Formula & Space group & System & Theory & Remark & Work function [eV] & observed \\
\hline
Ag5Al & - & (11-20)-cut slab, roughly 9 Å in thickness, a {110} face of the cubic parent, outermost silver substituted with cadmium & hybrid DFT (HSE06) & - & 4.00 & - \\
In2Se & - & (001)-cut slab, ~9 Å thick & hybrid DFT (HSE06) & - & 3.88 & - \\
Pt5Al & C2/m & (100) surface, 11.5 Å film & DFT-PBEsol & - & 5.44 & - \\
N3YZr2(10-10) & P-3m1 & 14.2 Å slab & DFT-PBEsol & - & 3.95 & - \\
BaFe2Se4 & I4/m & (101) surface, 4.3 Å film & vdW-DF-cx & not the ground state; doubtful & 4.16 & - \\
CuPY & - & (11-20)-cut slab, thickness ≈ 8 Å, indices referred to the ordered cell, Au substituted for the outermost Cu & DFT (r2SCAN) & - & 4.67 & - \\
GeMgV(100) & P4/nmm & 3.8 Å slab & DFT-PBEsol & - & 3.93 & - \\
orthorhombic IrV(100) & - & 11.5 Å slab & DFT-PBEsol & - & 4.68 & - \\
Mo2C & P-31m & (10-10) surface, 18.0 Å film & optPBE-vdW & - & 4.59 & Mo2C (phase not stated): work function 4.74 eV \\
SeTe2Y3(110) & I4/mmm & 8.9 Å slab & r²SCAN+SOC & - & 2.59 & - \\
Bf-BTi(100) & - & 4.9 Å slab & hybrid DFT (HSE06) & - & 3.93 & - \\
In3Mg2Y(100) & Cmmm & 4.5 Å slab & hybrid DFT (HSE06) & - & 3.55 & - \\
Ni2SnY2 & - & (100)-cut slab, thickness ≈ 7 Å, indices referred to the ordered cell, Pt substituted for the outermost Ni & vdW-DF-C09 & - & 2.76 & - \\
Hf3N4Zr2(110) & C2/m & 12.1 Å slab & DFT-PBEsol & - & 3.54 & - \\
NOZr4(110) & I4_1md & 5.4 Å slab & DFT-PBEsol & - & 3.52 & - \\
CrHfS2Te2 & P2/m & 2D form, layer count 2 & r²SCAN+rVV10 & - & 5.62 & - \\